Q: What does DFT (r2SCAN) give for a free-standing [110] nanowire (d = 0.87 nm) of CoSi2 [Fm-3m] (18 atoms per unit cell, composition Co6Si12) (remark: this method missed its lab check on elements' work functions)?
A: The work function is 4.76 eV.

Q: What does rev-vdW-DF2 give for Mo5Si3(110)-Si surface carrying an atomic N adlayer (surface cell area 1.01 nm²) (remark: lies above a mixture of thinner and denser layers in rev-vdW-DF2)?
A: The work function (4.0 per nm²) is 5.25 eV, the mean Bader charge per adsorbate (4.0 per nm²) is -1.63 e, the work function (6.0 per nm²) is 5.83 eV, the mean Bader charge per adsorbate (6.0 per nm²) is -1.81 e, the work function (8.0 per nm²) is 6.17 eV and the mean Bader charge per adsorbate (8.0 per nm²) is -1.94 e.

Q: What does RPBE on rescaled r2SCAN geometries give for a free-standing 1.46 nm diameter [100] nanowire of RhAl [Pm-3m] (38 atoms per repeat, as Al19Rh19) (remark: this method missed its lab check on elements' work functions)?
A: The work function is 4.05 eV.

Q: What does rev-vdW-DF2 give for Al(CH3)-covered Cu(111) (surface cell area 0.9 nm²) (remark: the surface itself rearranges; at best metastable in rev-vdW-DF2)?
A: The work function (12.2 per nm²) is 3.34 eV and the mean Bader charge per adsorbate (12.2 per nm²) is 0.74 e.

Q: What does r2SCAN+rVV10 give for Fe grown pseudomorphically on Re(0001) (3 monolayers)?
A: The work function is 4.46 eV, the shortest distance from the first layer to substrate Re is 2.64 Å, the Bader charge per atom of the first layer is 0.13 e, the magnitude of the top layer's Hirshfeld spin moment per atom is 3.09 μB and the top layer's d-band centre relative to the Fermi level is -1.29 eV.

Task: estimate the rev-vdW-DF2//r2SCAN+rVV10 result for initially bare TiN(100) with 5.6 N per nm² removed and 3 Cl put in place of each (0.71 nm² surface cell) (remark: a rebuilt layer, which a real surface needn't reach).
Answer: work function 5.55 eV and change in work function from the unmodified surface 2.36 eV

Task: estimate the rev-vdW-DF2 result for an acetylacetonate (acac) adlayer on Ni/Si-terminated NiSi(111) (1.54 nm² cell, acac: acetylacetonate).
Answer: work function (0.6 per nm²) 4.53 eV, mean Bader charge per adsorbate (0.6 per nm²) -2.09 e, work function (1.3 per nm²) 4.22 eV, mean Bader charge per adsorbate (1.3 per nm²) -2.10 e, work function (1.9 per nm²) 3.85 eV and mean Bader charge per adsorbate (1.9 per nm²) -2.06 e

Task: estimate the rev-vdW-DF2 result for the CN* adlayer on HfSi(210) (Si termination, b < c < a) (surface cell area 1.07 nm²) (remark: at best metastable in rev-vdW-DF2; lies above a mixture of thinner and denser layers in rev-vdW-DF2).
Answer: work function (8.4 per nm²) 6.76 eV and mean Bader charge per adsorbate (8.4 per nm²) -1.00 e

Task: estimate the rev-vdW-DF2 result for an adlayer of WCp on W(110) (surface cell area 1.78 nm²).
Answer: work function (0.6 per nm²) 4.67 eV, mean Bader charge per adsorbate (0.6 per nm²) 0.08 e, work function (1.7 per nm²) 3.81 eV, mean Bader charge per adsorbate (1.7 per nm²) -0.28 e, work function (2.2 per nm²) 3.73 eV and mean Bader charge per adsorbate (2.2 per nm²) -0.27 e

Q: What does rev-vdW-DF2 give for CH3C-covered Ni(111) (surface cell area 0.85 nm²) (remark: a forced packing, past saturation)?
A: The work function (11.8 per nm²) is 2.90 eV, the mean Bader charge per adsorbate (11.8 per nm²) is -0.34 e, the work function (13.0 per nm²) is 2.88 eV and the mean Bader charge per adsorbate (13.0 per nm²) is -0.33 e.

Task: estimate the DFT (r2SCAN) result for a free-standing (11-20) slab, 0.41 nm thick, of Os [P63/mmc] (3-atomic-layer-thick film) (remark: this method missed its lab check on elements' work functions; magnetic here, unlike the bulk, perhaps spuriously).
Answer: work function 4.95 eV

Q: What does RPBE//r2SCAN+rVV10 give for Mo(110) + 7.2 N/nm² (adsorbed on the bare surface) (0.84 nm² surface cell) (remark: r2SCAN+rVV10 missed its lab check on level shifts)?
A: The work function is 4.91 eV and the change in work function from the unmodified surface is 0.53 eV.

Task: estimate the rev-vdW-DF2 result for an adlayer of CH3O on Si-terminated TiSi(210) (axes b < c < a) (0.97 nm² cell).
Answer: work function (9.2 per nm²) 2.96 eV, mean Bader charge per adsorbate (9.2 per nm²) -0.68 e, work function (10.3 per nm²) 2.61 eV and mean Bader charge per adsorbate (10.3 per nm²) -0.76 e

Q: What does rev-vdW-DF2 give for an adlayer of N(CH3)2 on Mo/N-terminated β-Mo2N(001) (1.08 nm² cell)?
A: The work function (0.9 per nm²) is 3.82 eV, the mean Bader charge per adsorbate (0.9 per nm²) is -0.51 e, the work function (1.9 per nm²) is 3.60 eV, the mean Bader charge per adsorbate (1.9 per nm²) is -0.51 e, the work function (2.8 per nm²) is 3.38 eV and the mean Bader charge per adsorbate (2.8 per nm²) is -0.52 e.

Task: estimate the rev-vdW-DF2 result for atomic boron overlayer on the cobalt (0001) surface (surface cell area 0.85 nm²) (remark: at best metastable in rev-vdW-DF2; lies above a mixture of thinner and denser layers in rev-vdW-DF2; may be far too high, as forms that rebuild the surface were set aside).
Answer: work function (14.1 per nm²) 4.86 eV and mean Bader charge per adsorbate (14.1 per nm²) -0.10 e

Task: estimate the rev-vdW-DF2 result for an adlayer of TiCp on Si/Ti-terminated C54-TiSi2(131) (axes a < b < c) (surface cell area 1.11 nm²).
Answer: work function (0.9 per nm²) 4.02 eV, mean Bader charge per adsorbate (0.9 per nm²) 0.59 e, work function (1.8 per nm²) 3.78 eV, mean Bader charge per adsorbate (1.8 per nm²) 0.52 e, work function (2.7 per nm²) 3.54 eV and mean Bader charge per adsorbate (2.7 per nm²) 0.45 e

Q: What does PBEsol on rescaled r2SCAN geometries give for a free-standing [110] nanowire (d = 0.63 nm) of NiSi2 [Fm-3m] (9 atoms per unit cell, composition Ni3Si6) (remark: this method missed its lab check on elements' work functions)?
A: The work function is 4.87 eV.

Q: What does rev-vdW-DF2//r2SCAN+rVV10 give for initially bare Ru(0001), after adsorbing 5.3 Cl per nm² (0.76 nm² cell) (remark: r2SCAN+rVV10 missed its lab check on level shifts)?
A: The work function is 5.02 eV and the change in work function from the unmodified surface is -0.21 eV.

Q: What does DFT (r2SCAN) give for a free-standing (111) slab, 3.03 nm thick, of IrAl [Pm-3m] (atomic layers: 35, termination: Al on both faces) (remark: this method missed its lab check on elements' work functions)?
A: The work function is 4.83 eV.

Task: estimate the rev-vdW-DF2 result for an adlayer of Me-amd on Ru/Si-terminated CsCl-type RuSi(110) (0.97 nm² cell, Me-amd: N,N'-dimethylacetamidinate).
Answer: work function (1.0 per nm²) 3.90 eV, mean Bader charge per adsorbate (1.0 per nm²) -0.36 e, work function (2.1 per nm²) 3.23 eV, mean Bader charge per adsorbate (2.1 per nm²) -0.42 e, work function (3.1 per nm²) 2.56 eV and mean Bader charge per adsorbate (3.1 per nm²) -0.72 e

Task: estimate the PBEsol on rescaled r2SCAN geometries result for a free-standing (111) slab, 1.11 nm thick, of Ir [Fm-3m] (slab of 5 atomic layers, ordered Cl adlayer (7.8 atoms/nm²) on the top surface) (remark: this method missed its lab check on elements' work functions).
Answer: work function (mean of the top and bottom faces) 5.64 eV

Q: What does DFT (r2SCAN) give for a free-standing [111] nanowire (d = 0.98 nm) of Ag [Fm-3m] (31-atom repeat unit) (remark: this method missed its lab check on elements' work functions)?
A: The work function is 4.01 eV.

Q: What does DFT (r2SCAN) give for a free-standing (111) slab, 1.81 nm thick, of RuAl [Pm-3m] (atomic layers: 21, termination: Al on both faces) (remark: this method missed its lab check on elements' work functions)?
A: The work function is 4.51 eV.

Task: estimate the DFT (r2SCAN) result for a free-standing (111) slab, 0.75 nm thick, of Mo3Al [Pm-3n] (atomic layers: 11, termination: Al on both faces) (remark: this method missed its lab check on elements' work functions).
Answer: work function 4.21 eV